Within PBEsol, ordered Mg₀.₅Zn₀.₅S₀.₇₅Te₀.₂₅ (space group R3m, no. 160) (keeping the Mg₂Cd₂S₃Te lattice) is found to have a G_H of 19.05 GPa, a VRH-averaged elastic modulus E of 47.64 GPa, an elastic stiffness coefficient c11 of 58.01 GPa, an elastic stiffness coefficient c12 of 18.03 GPa, an elastic stiffness coefficient c13 of 14.65 GPa and an elastic stiffness coefficient c33 of 77.02 GPa.
CaCoRuGe2 (space group I-4m2) was studied in MACE-MPA-0 (machine-learned potential), where its G_H equals 47.48 GPa, its VRH-averaged elastic modulus E equals 121.8 GPa, its elastic stiffness coefficient c11 equals 149.3 GPa, its elastic stiffness coefficient c12 equals 59.44 GPa, its elastic stiffness coefficient c13 equals 71.64 GPa and its elastic stiffness coefficient c33 equals 137.0 GPa.
MgHfN₂ (space group P3m1, no. 156) was studied in r2SCAN, where its G_H equals 75.95 GPa, its VRH-averaged elastic modulus E equals 200.2 GPa, its elastic stiffness coefficient c11 equals 357.3 GPa, its elastic stiffness coefficient c12 equals 130.9 GPa and its elastic stiffness coefficient c13 equals 74.54 GPa.
TaNbW6 (space group Cmmm) was studied in PBEsol, where its G_H equals 134.5 GPa, its VRH-averaged elastic modulus E equals 349.7 GPa, its Poisson's ratio (Voigt–Reuss–Hill average) equals 0.300, its aggregate compressional wave velocity V_P equals 5.141 km/s, its isotropic aggregate V_S equals 2.750 km/s and its Debye temperature Θ_D from the average sound velocity equals 362.4 K.
Ru₇Ge₃Si (space group P-6m2, no. 187) was studied in MACE-MPA-0 (machine-learned potential), where its G_H equals 34.82 GPa, its VRH-averaged elastic modulus E equals 99.49 GPa, its elastic stiffness coefficient c11 equals 337.0 GPa, its elastic stiffness coefficient c12 equals 284.4 GPa, its elastic stiffness coefficient c13 equals 195.0 GPa and its elastic stiffness coefficient c33 equals 219.1 GPa.
Sr₂Fe₂BiPN (space group Cm, no. 8) was studied in PET-OMat-S (machine-learned potential), where its G_H equals 23.50 GPa, its VRH-averaged elastic modulus E equals 58.77 GPa, its Poisson's ratio (Voigt–Reuss–Hill average) equals 0.251, its aggregate compressional wave velocity V_P equals 3.372 km/s, its isotropic aggregate V_S equals 1.945 km/s and its Debye temperature Θ_D from the average sound velocity equals 234.3 K.
Within PET-OMat-S+D3(BJ) (machine-learned potential), ordered In₀.₂₅Ga₀.₇₅Te₀.₅Se₀.₅ (space group Cm, no. 8) is found to have a G_H of 14.30 GPa, a VRH-averaged elastic modulus E of 36.44 GPa and a Poisson's ratio (Voigt–Reuss–Hill average) of 0.274.
TaVW₆ (space group Cmmm, no. 65) was studied in PBEsol, where its G_H equals 131.5 GPa, its VRH-averaged elastic modulus E equals 343.2 GPa, its Poisson's ratio (Voigt–Reuss–Hill average) equals 0.305, its aggregate compressional wave velocity V_P equals 5.128 km/s, its isotropic aggregate V_S equals 2.716 km/s and its Debye temperature Θ_D from the average sound velocity equals 362.1 K.
Within PET-OMAD-S (machine-learned potential), Mo₂CdC (space group R3m, no. 160) is found to have a G_H of 76.32 GPa, a VRH-averaged elastic modulus E of 196.6 GPa, an elastic stiffness coefficient c11 of 269.0 GPa, an elastic stiffness coefficient c12 of 112.0 GPa, an elastic stiffness coefficient c13 of 95.60 GPa and an elastic stiffness coefficient c33 of 247.2 GPa.
Within EAM (force field), Co3PdNi4 (space group Cm) is found to have a G_H of 64.67 GPa, a VRH-averaged elastic modulus E of 172.4 GPa, a Poisson's ratio (Voigt–Reuss–Hill average) of 0.333, an aggregate compressional wave velocity V_P of 5.280 km/s, an isotropic aggregate V_S of 2.640 km/s and a Debye temperature Θ_D from the average sound velocity of 389.6 K.
PdFe₆ (space group C2/m, no. 12) was studied in PET-OMat-S (machine-learned potential), where its G_H equals 64.43 GPa, its VRH-averaged elastic modulus E equals 169.9 GPa, its Poisson's ratio (Voigt–Reuss–Hill average) equals 0.319, its aggregate compressional wave velocity V_P equals 5.329 km/s, its isotropic aggregate V_S equals 2.749 km/s and its Debye temperature Θ_D from the average sound velocity equals 397.2 K.
NiCo2Ge2 (space group Pmma) was studied in PET-OMat-S (machine-learned potential), where its G_H equals 85.70 GPa, its VRH-averaged elastic modulus E equals 220.6 GPa, its Poisson's ratio (Voigt–Reuss–Hill average) equals 0.287, its aggregate compressional wave velocity V_P equals 5.832 km/s, its isotropic aggregate V_S equals 3.187 km/s and its Debye temperature Θ_D from the average sound velocity equals 453.9 K.